crystal  symmetry  case  method  vacancy-induced change in total magnetic moment [μ_B]
AlCa₃LiAs₂S₂  P2₁/c, #14  neutral S-site vacancy  r²SCAN+rVV10  0.00
NbSbO₅  Cc, #9  neutral O-site vacancy  r2SCAN  0.00
TiVO3  R3c  neutral Ti vacancy  r²SCAN+U  2
Ra₃Ge₂Si₂Se  Ima2, #46  neutral Se-site vacancy  r²SCAN+rVV10  0.00
Be2TeSe  I-42d  neutral Be vacancy  r2SCAN  1.66
h-InYO₃  -  neutral O-site vacancy  r2SCAN  0.00
C-type Lu₂Si₂O₇  -  neutral O-site vacancy  r2SCAN  0.00
NiY₂SiCl₂  P3m1, #156  neutral Cl-site vacancy  r²SCAN+rVV10  0.43
VAl₂O₄  Imma, #74  neutral vanadium-site vacancy  r²SCAN+U  1
W₈Ti₂Se₁₃S₁₆  P1̄, #2  neutral W-site vacancy  r²SCAN+rVV10  0.00
Al₂LaSr₂O₇  I4/mmm, #139  neutral O-site vacancy  r2SCAN  -2.16
RuNiSc₂  Fm3̄m, #225  neutral Ni-site vacancy  r2SCAN  -0.09
MnPd2  Pnma  neutral Mn vacancy  r2SCAN  4.92
BiAl(BO3)2  R-3  neutral O vacancy  r2SCAN  0.00
BeSiN2  Pmc21  neutral N vacancy  r2SCAN  1
SnFe₆Rb₆Si₁₇O₄₈  P1, #1  neutral O-site vacancy  r²SCAN+U  0.00